First-principles data

r2SCAN run on Al₃CoRhIr (P4mm, tetragonal), (110) face, 6.2 Å film finished: surface energy per unit area = 2.21 J m-2
r2SCAN run on Pt₄Mo₅ (I4/mmm, tetragonal), (110) face, 5.9 Å film finished: work function Φ = 4.41 eV
HSE06 run on Mn₂PbCl₆ (P3̄1m, trigonal) finished: length of lattice vector a = 6.579 Å, lattice constant c = 6.275 Å, mass density = 3.740 g/cc, average nearest-neighbour interatomic distance = 2.587 Å, shortest nearest-neighbor distance = 2.545 Å
TPSS run on Mg7Sn (I4/mmm), Al substituting for Sn, 1 in 9 finished: near-Fermi-level density of states (DOS, window half-width ≈ 0.4 eV) = 0.394 states/eV per atom
r²SCAN+rVV10+SOC run on MoSeTe (Imm2, orthorhombic) (remark: doubtful: it includes the strain energy of another functional's geometry) finished: E_form = -0.51 eV/atom
HSE06 run on Sn₂RhLa₆ (P6̄2m, hexagonal), (101̄0) face, 7.3 Å film finished: work function Φ = 2.51 eV
PBEsol+DMFT run on NiRb₄O₄ (C2/m, monoclinic), neutral vacancy on the Ni sublattice, 36-atom cell finished: largest lasting magnetic moment of any d shell in the paramagnetic regime = 1.425 Bohr magnetons, largest instantaneous d-shell moment m_inst = 1.746 Bohr magnetons
r2SCAN run on Pb₄SSe₂Te (P4/mmm, tetragonal) finished: E_form = -0.61 eV/atom
PET-OMat-S (machine-learned potential) run on KLi2LuSb2 (C2/m) finished: bulk modulus B_0 = 25 GPa
HSE06 run on FrLi2As (Pmmn), (010) surface, 17.6 Å film finished: ionization potential (IP) = 2.88 eV
PBEsol run on Al₂GaP₃ (P3m1, trigonal), B-on-Ga substitution (site 2 of 2), 1 in 8 finished: theoretical largest spacing between adjacent energy levels near the Fermi level = 1.130 eV, theoretical energy of the lowest unoccupied state relative to the highest occupied state = 1.130 eV
HSE12 run on GaZnMg₄, (110) film, about 12 Å thick, with In for the outermost Ga (remark: doubtful) finished: near-Fermi-level density of states (DOS, window half-width ≈ 0.2 eV) = 0.324 states/eV per atom